First-principles data

Sn4IrLi (space group I4/mcm), r2SCAN structure
functional: HSE06 hybrid DFT
ballistic conductance per unit area across the (001) plane: 0.273 ×10¹⁵ S/m²
ballistic conductance per unit area across the (100) plane: 0.116 ×10¹⁵ S/m²
ballistic conductance per unit area across the (110) plane: 0.123 ×10¹⁵ S/m²
ballistic conductance per unit area across the (101) plane: 0.185 ×10¹⁵ S/m²
ballistic conductance per unit area across the (111) plane: 0.166 ×10¹⁵ S/m²

Si DB backed by three Si atoms near the Si(001)/Si2N2O interface, 1.0 Å into the Si from interface 2, total charge 0, reaction: Si• + H2 → Si-H + H
functional: HSE06 hybrid DFT
remark: one path at one site in one model; the released atom ends up bonded, not free; an end point may not be fully relaxed; the path dips below its end; this method missed its lab check
final-state energy relative to the isolated neutral dangling bond and gas-phase H2: 0.56 eV

amorphous In-Ga-Zn oxide (In:Ga:Zn = 2:1:3), Ga atom (bonded to 4 O; 3.89 Å from the defect) at an O vacancy (charge +2; the missing O was bonded to 2 In, 1 Ga and 1 Zn; nearest metals In at 2.2 Å, Ga at 2.3 Å, In at 2.3 Å, Zn at 2.9 Å and Zn at 3.4 Å)
functional: r2SCAN meta-GGA
remark: such values missed their lab check; a learned potential made the glass; includes a lasting rearrangement of the glass
quadrupole interaction constant C_Q of the ⁷¹Ga nucleus: 21.6 MHz
quadrupole asymmetry parameter η: 0.62

amorphous Ga2O3, O atom (bonded to 3 Ga; 2.75 Å from the defect) at an O vacancy holding one H (charge +1; as H on metal; the missing O was bonded to 3 Ga; nearest metals Ga at 1.8 Å, Ga at 1.8 Å, Ga at 2.6 Å, Ga at 3.1 Å and Ga at 3.4 Å)
functional: LAK on r2SCAN geometries
remark: such values missed their lab check; a learned potential made the glass
C_Q(¹⁷O): 6.08 MHz

sphalerite-type Ga0.75Sc0.25N with Y occupying 8.33% of the cation sublattice, stress-free, one quasi-random Ga32Sc12Y4N48 cell
functional: DFT-LDA
remark: not checked against measurements
a: 4.602 Å

OH-terminated α-quartz SiO2(0001) with 9.7 OH nm⁻² as geminal silanols, surface O atom (bonded to Si, and to O of the adsorbate; 1.8 Å below the adsorbate-free surface's top heavy atom) beside adsorbed atomic O, coverage 0.70 per nm²
functional: r2SCAN ΔSCF on r2SCAN+rVV10 geometries
remark: its lab check passed, but had no case like this; at best metastable, as a reacted form is lower; a bond of the surface opens
ΔBE_initial(O 1s) vs. substrate peak: 1.36 eV

F-covered monoclinic ZrO2(-111), 18.0 F atoms/nm², reaction Zr* + 4 F* + SiBr4(g) → Zr vacancy + ZrF3Br(g) + SiFBr3(g) at a top Zr atom (originally bonded to already come out onto the surface, 6.4 Å from its site, and has 6 F), in a rebuilt form of the surface, 1.33 nm² cell
functional: ωB97M-V//r2SCAN+rVV10
remark: r2SCAN+rVV10 missed its lab check on which materials etch; the surface has many rebuilt forms, and lower ones may exist; the surface is metastable, as it has a lower form
overall reaction energy per atom removed: 2.21 eV

underdense amorphous InGaZnO4 of density 5.24 g/cm³, O atom (bonded to 2 In and 1 Ga; to 2 In, 1 Ga and 1 Zn without the defect; 3.34 Å from the defect) at interstitial H (charge -1; as H on metal; nearest metals Ga at 1.5 Å, Ga at 2.8 Å, Zn at 3.0 Å, Ga at 3.1 Å and Zn at 3.7 Å)
functional: HSE06 on r2SCAN geometries
remark: such values missed their lab check; a learned potential made the glass; usually not the lowest form at this charge
C_Q(¹⁷O): 3.53 MHz

amorphous HfO2 film surface with an areal OH density of 6.7/nm², reaction O-H* + HfCp(NMe2)3 → O-Hf(NMe2)3* + CpH (HfCp(NMe2)3 = (cyclopentadienyl)tris(dimethylamido)hafnium), 1.19 nm² cell
functional: rev-vdW-DF2//r2SCAN+rVV10
remark: r2SCAN+rVV10 missed its lab check on barriers; a higher saddle may lie on the way; crowded by its periodic images; one patch of a glass that a learned potential made; other bonds change too
ETS − E(separated reactants): -0.42 eV

an isolated pair of neutral F and Tc atoms, lowest electronic state found, head-on collision, by centre-of-mass energy
functional: scalar-relativistic Hartree-Fock
remark: not checked against measurements
distance of closest approach r0 at E = 1000 eV: 0.4588 Å
distance of closest approach r0 at E = 3000 eV: 0.2997 Å

Σ13 (431)[-111] symmetric tilt grain boundary in L12 Al3Sc
functional: r2SCAN + Landauer transport
remark: this method missed its lab check on pure metals' clean boundaries
ASR (area-specific resistance): 1.79 fΩ m²
mean electron reflectivity: 50.4 %
areal Landauer conductance: 0.2819 ×10¹⁵ S/m²

isolated rhenium atom on a free-standing hexagonal BN monolayer with a quadruple vacancy, formed by removing one B atom and the three atoms bonded to it
functional: RPBE on r2SCAN+rVV10 geometries
remark: the same calculation in r2SCAN+rVV10 missed its lab check; the path didn't fully converge
transition-state energy of through-layer migration, adatom on the pristine layer as reference: -2.62 eV

H2 adsorbed on Mo(110) precovered with 1.7 (CH3)3CN per nm², 1.75 nm² cell
functional: optB88-vdW//rev-vdW-DF2
remark: the same calculation in rev-vdW-DF2 missed its lab check on clean surfaces; it may split as it lands; the clean surface's cell may differ in width
adsorption energy relative to that on the clean surface (positive = destabilized): 0.01 eV

a-HfO2 between platinum (111) contacts, O atom (bonded to 3 Hf at 2.04 to 2.16 Å; 4.8 Å into the amorphous HfO2 from the electrode's outer plane) in a stack
functional: LAK ΔSCF on r2SCAN geometries
remark: atoms' shifts narrowly missed their lab check; one small model of the interface; the stack has a lower, rebuilt form; the shift's zero is unsure by a few tenths of an eV
core-level shift (CLS) of O 1s from its mean binding energy in amorphous HfO2 between 3 and 5.5 Å from the metal: 0.30 eV

Ge(100)-(2×1), with one H on each dimer atom, reaction PCl3 → PCl2* + Cl*, 1.28 nm² cell, gas at 10 Pa
functional: transition-state theory on optB88-vdW//r2SCAN+rVV10
remark: r2SCAN+rVV10 missed its lab check on sticking probabilities; a lower path may exist; a structure isn't fully relaxed; other bonds change too; the product can fall back, so it assumes a further step that takes 1 s; the saddle may be that of another motion; with estimated vibrations
log10 of the net rate per site in s⁻¹ at 150 °C, for this reaction in the absence of competing ones: -16.7
log10 of the net rate per site in s⁻¹ at 250 °C, for this reaction in the absence of competing ones: -13.4
log10 of the net rate per site in s⁻¹ at 350 °C, for this reaction in the absence of competing ones: -11.7
log10 of the net rate per site in s⁻¹ at 450 °C, for this reaction in the absence of competing ones: -11.7

(0001) face of beta-Si3N4 bearing 6.0 NH2 and 6.0 NH species per square nanometre, Si atom (in C4H12NSi; bonded to 2 H and N, and to N of the surface) of the adsorbed product of the step N-H* + SiH2(NEt2)2 → N-SiH2(NEt2)* + HNEt2, coverage 0.67 per nm²
functional: r2SCAN ΔSCF on r2SCAN+rVV10 geometries
remark: not checked against measurements; the product may have lower forms
core-level Si 2p3/2 binding-energy shift (relative to Si bonded to 2 H and 2 N in gaseous SiH2(NEt2)2): -1.10 eV
initial-state part of the Si 2p3/2 shift (relative to Si bonded to 2 H and 2 N in gaseous SiH2(NEt2)2): -0.19 eV
final-state (screening) part of the Si 2p3/2 shift (relative to Si bonded to 2 H and 2 N in gaseous SiH2(NEt2)2): -0.91 eV

reaction Al(C2H5)(Cp)* → Al(Cp)* + C2H5* on Al/Rh-terminated RhAl(110)
functional: RPBE//rev-vdW-DF2
remark: this method puts whole depositions too far uphill
ΔrE for separately adsorbed species: -0.26 eV

bare, unpassivated (110) NiAl, N atom (bonded to 2 H and N, and to Al of the surface) of intact adsorbed N2H4, coverage 1.08 per nm²
functional: r2SCAN+rVV10
bond distance R(N–H): 1.02 Å
internuclear distance of the nitrogen-nitrogen bond: 1.47 Å
adsorbate–substrate bond distance d(N–Al): 2.06 Å
height z (z = 0 at the top heavy atom of the adsorbate-free surface): 2.2 Å

Ru(0001)-p(2×2)-O (θ = 1/4, hcp sites), C atom (bonded to 3 H and Al; one of 2 alike) of intact adsorbed AlMe2Cl, coverage 0.99 per nm²
functional: r2SCAN+rVV10
length of the shortest carbon–hydrogen bond: 1.09 Å
length of the longest carbon–hydrogen bond: 1.10 Å
bond distance R(C–Al): 1.95 Å
height z (z = 0 at the top heavy atom of the adsorbate-free surface): 2.6 Å

amorphous In-Ga-Zn oxide (In:Ga:Zn = 1:3:2), Ga atom (bonded to 4 O at 1.81 to 1.87 Å) (the higher in coupling of 2 such), defect-free, quenched sample 4
functional: r2SCAN with semicore states
remark: such values missed their lab check; a learned potential made the glass
quadrupole interaction constant C_Q of the ⁷¹Ga nucleus: 20.6 MHz

amorphous In-Ga-Zn-O (In:Ga:Zn = 2:1:2), O atom (neighbours Ga at 1.80 Å (which has 4 O), Zn at 1.91 Å (4 O), Zn at 1.94 Å (4 O); 3.54 Å from the defect) at an O vacancy (charge +2; the missing O was bonded to 1 In and 3 Zn; nearest metals Zn at 1.8 Å, Zn at 2.7 Å, In at 3.1 Å, Zn at 3.5 Å and Ga at 3.6 Å), 1 eV broadening, energy scale calibrated to ZnO's measured peak
functional: r2SCAN with half a core hole
remark: not checked against measurements; a learned potential made the glass; includes a lasting rearrangement of the glass
O K-edge XAS peak cross-section (1st of 2 peaks): 1.18 Mb
σ_peak (O K-edge, 2nd of 2 peaks): 0.74 Mb

A-La2O3, complex formed by a La vacancy and a N-for-O substitution (VLa–NO), charge +1, spin 1/2, on the O site with 4 La at a mean 2.39 Å, about C1 symmetry, nucleus: La with 6 O at 2.34 to 2.56 Å and 1 N at 3.26 Å, 3.26 Å from the atom with the most spin
functional: r2SCAN on HSE06 geometries
remark: the isotropic part lacks core polarization
isotropic part of the ¹³⁹La hyperfine tensor: -3.51 MHz
lanthanum-139 axial hyperfine parameter b (with A∥ = a + 2b): 0.99 MHz

adsorbate-free InP(110), reaction Zn (adatom) + In (top layer) → Zn (top layer) + In (adatom) (an adatom's exchange into the top layer), 1.47 nm² cell
functional: transition-state theory on HSE06-D3(BJ)//r2SCAN+rVV10
remark: not checked against measurements
common logarithm of the reaction rate constant over the barrier (s⁻¹) at T = 400 °C: 4.0
common logarithm of the reaction rate constant over the barrier (s⁻¹) at T = 550 °C: 5.6
common logarithm of the reaction rate constant over the barrier (s⁻¹) at T = 700 °C: 6.7

surface reaction CH2CHCCH2(ads) + O(ads) → CH2CHCCH(ads) + OH(ads) on Ir(211)
functional: r2SCAN+rVV10//rev-vdW-DF2
remark: not checked against measurements
ΔrE for separately adsorbed species: -0.34 eV

amorphous Al2O3 with 7.2 F per nm², intact adsorbed AlMe3, coverage 0.90 per nm²
functional: r2SCAN on r2SCAN+rVV10 geometries
remark: one small patch, and a learned potential made the glass; the surface is metastable, as it has a lower form; partly dissociated, with a bond stretched by over 18%; at best metastable, as a reacted form is lower; a bond of the surface opens
change in vacuum level on adsorption (after minus before): -0.80 eV

pseudomorphic In0.5Ga0.5P on GaAs(001), Ga atom (bonded to 2 P at 2.39 Å and 2 As at 2.45 Å; 0.7 Å into the GaAs from the interface) in a stack
functional: HSE06 ΔSCF
remark: atoms' shifts narrowly missed their lab check; one small model of the interface; the alloy is an ordered stand-in
core-level shift (CLS) of Ga 2p from its mean binding energy at interior sites of the GaAs: 0.07 eV

second intermediate in Ti–O bond cleavage of Ti(OH)2F-OTi(OH)3 (TiO2 cluster model) by HF in water, 3 further explicit waters, etchant at 1 mol/L, a path on which the metal first binds the new group; at this point: with the bond whole and a new group other than water on the metal
functional: B3LYP-D4/C-PCM
Ti(central)–O(leaving) bond length: 2.068 Å

2H-stacked MoSe2 (P63/mmc) in which arsenic substitutes for 1.56% of the selenium atoms (impurity density 5.0×10²⁰ cm⁻³), bulk layered crystal, periodic array of neutral dopants, at the undoped r2SCAN+rVV10 lattice, no spin-orbit coupling
functional: r2SCAN on r2SCAN+rVV10 geometries
remark: not checked against measurements
energy of the conduction valley at 0.25 of the way from K to H relative to the band edge (undoped host): 0.179 eV
change on doping in the energy of the conduction valley at 0.25 of the way from K to H relative to the band edge: -0.004 eV
depth of the valence valley at K below the valence band edge (undoped host): 0.323 eV
change on doping in the depth of the valence valley at K below the valence band edge: -0.028 eV

Sc/Ta co-substituted rutile TiO2 (1 Sc and 1 Ta per 16 f.u., each replacing one Ti), lowest arrangement found, stress-free, space group Fmm2, the ideal rutile cell's axes a ≤ b, single domain at 0 K and fixed strain
functional: DFT-LDA
remark: the same calculation in r2SCAN+rVV10 missed its lab check; functionals disagree on how polar it is; undoped rutile TiO2 comes out much too soft
ΔD/(ε0 ΔE) along b between E = ±1 MV/cm: 189
induced polarisation along the b axis at 1 MV/cm: 16.62 μC/cm²
ESD at 1 MV/cm along b: 6.60 J/cm³

adsorbed CH3CHCH2 on Co/Si-terminated CoSi2(110)
functional: rev-vdW-DF2
remark: this method missed its lab check
chemisorption or physisorption energy (negative if bound): -1.36 eV
reaction energy of formation from gaseous CH4 and gaseous H2: 1.47 eV

isolated neutral Br–Sn diatomic system, lowest electronic state found, relative to the separate atoms
functional: scalar-relativistic CCSD(T)
remark: not checked against measurements
pair potential V(r) at r = 1.5 Å: 25.06 eV
pair potential V(r) at r = 1.6 Å: 15.69 eV
pair potential V(r) at r = 1.8 Å: 4.734 eV
pair potential V(r) at r = 2 Å: -0.341 eV
pair potential V(r) at r = 2.2 Å: -2.507 eV

amorphous indium gallium oxide with an atomic In:Ga ratio of 1:5, In atom (neighbours O at 2.08, 2.11, 2.18, 2.18 and 2.35 Å; H at 2.00 Å; nearest metal Ga at 3.08 Å; 2.0 Å from the defect) at an O vacancy holding two H (charge +1; as two H on metals; the missing O was bonded to 1 In and 3 Ga; nearest metals Ga at 2.1 Å, Ga at 2.3 Å, In at 2.3 Å, Ga at 2.9 Å and In at 3.6 Å)
functional: HSE06 on r2SCAN geometries
remark: a learned potential made the glass; the structure isn't a minimum in HSE06; this form is never the stable one in HSE06
Ns↑ − Ns↓ in the atom's PAW sphere: 0.001 electrons
p-electron spin moment of the atom within its PAW sphere: 0.001 electrons
d contribution to the atomic spin moment inside the PAW sphere: 0.001 electrons